r2SCAN+rVV10 gives tetragonal RbEu₂Br₅ (I4/mcm) a distance to the next valence band of its spin of 0.00 eV.
r2SCAN+U predicts that monoclinic Li₂CuFeO₄ (P2/m) has a distance to the next valence band of its spin of 0.02 eV.
r2SCAN+rVV10 gives triclinic C₁₄H₁₃CuN₅O₂ (P-1) a distance to the next valence band of its spin of 0.06 eV.
r²SCAN predicts that BaCaCuF7 (P21/c) has a distance to the next valence band of its spin of 0.00 eV.